Simulation summary

Compound & Symmetry & Theory & Y 4d partial density of states at the Fermi level per eV per Y atom & Ga 4s partial density of states at the Fermi level per eV per Ga atom & Ga 4p partial density of states at the Fermi level per eV per Ga atom \\
\hline
YMg$_2$Ga$_4$ & No. 15 & r2SCAN & 0.75 & 0.077 & 0.38 \\